Computed values

Compound & Space group & Case & Theory & CBM depth below vacuum [eV] \\
\hline
B2 Ba2 Ca1 S6 (100) surface & C2/m & 9.9-Å-thick slab & MS2 & 1.90 \\
alpha-Gd$_{2}$S$_{3}$ (001) surface & - & 22.6-Å-thick slab & HSE12 & 3.27 \\